Task: estimate the rVV10 result for C7H5P [Pc].
Answer: formation energy 0.15 eV per atom

Task: estimate the HSE06 result for TaPt<sub>2</sub>Ni [Pmmn].
Answer: formation energy -0.77 eV per atom

Q: What does r²SCAN+rVV10 give for Sn<sub>2</sub>As<sub>2</sub>Te<sub>5</sub> [P3m1] (P3m1 site ordering, fraction of unlike pairs = 21%)?
A: The formation energy is -0.10 eV per atom.

Q: What does TM give for Ir5Al6 [Immm]?
A: The formation energy is -0.85 eV per atom.

Q: What does MACE-MPA-0 (machine-learned potential) give for MnFe<sub>6</sub> [C2/m] (remark: not the ground state)?
A: The formation energy is 0.09 eV per atom.

Q: What does r2SCAN give for InGaAl4N2As4 [C2/m]?
A: The formation energy is -0.19 eV per atom.

Task: estimate the r2SCAN result for Ti8InC4 [I4/m].
Answer: formation energy -0.80 eV per atom

Q: What does PBEsol give for Y<sub>3</sub>Ni<sub>3</sub>Mg<sub>2</sub>N<sub>2</sub> [R-3m]?
A: The formation energy is -0.40 eV per atom.

Q: What does RPA@r²SCAN give for CdTaNi2 [P4/mmm]?
A: The formation energy is -0.14 eV per atom.

Task: estimate the HSE06 result for Co<sub>3</sub>Pt<sub>4</sub>Cu<sub>5</sub> [P3m1] (remark: doubtful: the cell isn't fully relaxed).
Answer: formation energy -0.07 eV per atom

Q: What does TM give for Pd<sub>3</sub>Mg<sub>7</sub> [Im-3m]?
A: The formation energy is -0.29 eV per atom.

Task: estimate the vdW-DF2 result for Ge<sub>3</sub>SiC<sub>4</sub> [Pm] (remark: doubtful: it includes the strain energy of another functional's geometry).
Answer: formation energy 0.92 eV per atom